- cubic Cs₃Fe₃(BO₃)₄ (space group P4̄3m): r²SCAN+U shear modulus 21 GPa, Young's modulus 56 GPa
- trigonal NiTiB₆N₆F₆ (space group P312): r²SCAN+rVV10 shear modulus 61 GPa, Young's modulus 151 GPa
- ScCoGe (space group P-62m): DFT (r2SCAN) shear modulus 70 GPa, Young's modulus 175 GPa
- Ca2OsH6 (space group Fm-3m): DFT (r2SCAN) shear modulus 45 GPa, Young's modulus 109 GPa
- Mg4(BN2)(CN2)2F (space group P21/m): r²SCAN+rVV10 shear modulus 24 GPa, Young's modulus 68 GPa
- tetragonal YSbSe (space group P4/nmm): DFT (r2SCAN) shear modulus 41 GPa, Young's modulus 103 GPa
- tetragonal Ta₂ReC₂ (space group I4/mmm): DFT (PBEsol) shear modulus 199.5 GPa, Young's modulus 497 GPa
- KV4O10 (space group Pma2): r²SCAN+U shear modulus 22 GPa, Young's modulus 54 GPa
- monoclinic Pb₂HfReO₆ (space group C2/m): DFT (r2SCAN) shear modulus 73 GPa, Young's modulus 194 GPa
- orthorhombic CeLu₂MgN₄ (space group Cmmm): DFT (r2SCAN) shear modulus 105 GPa, Young's modulus 260 GPa
- Ca3CuO4 (space group Pmmm): DFT (r2SCAN) shear modulus 73 GPa, Young's modulus 182 GPa
- KSrGeNbO6 (space group P4/nmm): DFT (r2SCAN) shear modulus 122 GPa, Young's modulus 302 GPa
- cubic MnOs (space group Pm3̄m): DFT (r2SCAN) shear modulus 140 GPa, Young's modulus 355 GPa
- inverse Heusler Fe₂RhGe: DFT (r2SCAN) shear modulus 63 GPa, Young's modulus 169 GPa
- tetragonal In₄Bi₃Sb (space group I4̄2m): r²SCAN+rVV10 shear modulus 18 GPa, Young's modulus 47 GPa
- monoclinic Li₃YMn₂Zr₂N₆ (space group Cm): DFT (r2SCAN) shear modulus 94 GPa, Young's modulus 230 GPa
- cubic Fe₁₀AlB₃ (space group Fm3̄m): DFT (r2SCAN) shear modulus 83 GPa, Young's modulus 216 GPa
- tetragonal ThCo (space group I4₁/amd): DFT (r2SCAN) shear modulus 19 GPa, Young's modulus 54 GPa
- Ni2B (space group Fddd): DFT (r2SCAN) shear modulus 107 GPa, Young's modulus 285 GPa
- trigonal SrSn₂Sb₂As₄ (space group P3̄m1): DFT (r2SCAN) shear modulus 32 GPa, Young's modulus 75 GPa
- orthorhombic Al₂MoBO₆ (space group Pnma): r²SCAN+U shear modulus 127 GPa, Young's modulus 318 GPa
- orthorhombic magnesium aluminum oxide (MgAl₂O₄) (space group Pmn2₁): DFT (r2SCAN) shear modulus 43 GPa, Young's modulus 113 GPa; vs lab value: MgAl2O4 (spinel, Fd-3m): shear modulus = 108.5 GPa (298 K), Young's modulus = 238 GPa (ceramic, 5% porosity)
- orthorhombic Zr₇Mn₂Ru₂AlO₂ (space group Imm2): DFT (r2SCAN) shear modulus 82 GPa, Young's modulus 206 GPa
- hexagonal V₄SiC₃ (space group P6₃/mmc): DFT (r2SCAN) shear modulus 153 GPa, Young's modulus 382 GPa